Q: What does HSE06 on r2SCAN geometries give for an O atom (bonded to 2 In and 2 Zn; to 2 In and 1 Zn without the defect; 3.33 Å from the defect) at an O vacancy (charge +2; the missing O was bonded to 2 In and 1 Ga; nearest metals In at 2.1 Å, In at 2.5 Å, Ga at 2.6 Å, Ga at 3.2 Å and Zn at 3.6 Å) in a-InGaZnO4 (low density, 5.53 g/cc) (remark: such values missed their lab check; a learned potential made the glass; includes a lasting rearrangement of the glass)?
A: The ¹⁷O NMR quadrupolar coupling parameter C_Q is 3.06 MHz.